Calculated properties

Within DD-PBE0 on HSE06 geometries, a defect pair of a H interstitial and a Hf atom occupying an Al lattice site in wurtzite aluminium nitride (charge -1, spin 1/2, about C1 symmetry, nucleus: Al with 4 N at 1.87 to 1.90 Å, 5.25 Å from the atom with the most spin) is found to have a quadrupole coupling eQVzz/h of ²⁷Al of 2.29 MHz and a net spin on the atom (in its Voronoi cell) of 0.009 electrons.
Within PBEsol on HSE06 geometries, a Cr atom occupying an Al lattice site in α-aluminum(III) oxide (charge -2, spin 5/2, about C3 symmetry, nucleus: Al with 6 O at 1.80 to 2.10 Å, 2.87 Å from the atom with the most spin, mean of 3 alike) (remark: the sign means little, as η is near 1) is found to have a quadrupole coupling eQVzz/h of ²⁷Al of -3.23 MHz.